First-principles data

[DFT-PBEsol] Co4Al3Ga5 (P-43m): enthalpy of formation = -0.24 eV atom⁻¹
[DFT-r2SCAN] ZrV6MnFe (Cm): density = 6.984 g cm⁻³, mean distance to the closest neighbouring atom = 2.497 Å, unit-cell parameter a = 9.635 Å, b-axis lattice constant = 2.952 Å, lattice constant c = 9.083 Å, conventional unit cell angle β = 110.9 °